Calculated properties

Compound & Space group & Case & Theory & Remark & ω$_{max}$(Γ) [1/cm] \\
\hline
SrRhGe3 & I4mm & at 5 GPa & hybrid DFT (HSE06) & without LO-TO splitting & 264 \\
Ir-Ni compound Ir$_{2}$Ni & Immm & - & DFT-PBEsol & without LO-TO splitting & 221 \\
CaCuP & P63/mmc & - & HISS & without LO-TO splitting & 298 \\
rubidium gold oxide RbAuO$_{2}$ & C2/m & - & SevenNet-l3i5+D3(BJ) (machine-learned potential) & without LO-TO splitting & 539 \\
chalcopyrite AgAlS2 & I-42d & +1.2% biaxial strain in the (110) plane & DFT-PBEsol & without LO-TO splitting & 428 \\
Hf-W-Ni compound Hf$_{2}$WNi & P4/mmm & - & hybrid DFT (HSE06) & without LO-TO splitting & 171 \\
ordered Ba$_{0.25}$Ca$_{0.75}$Ge$_{2}$ & R32 & -4.5% uniaxial strain parallel to [0001] & PET-MAD-S 1.6 (machine-learned potential) & without LO-TO splitting & 246 \\
niobium cobalt silicide NbCoSi & F$\bar{4}$3m & - & AM05 & without LO-TO splitting & 342 \\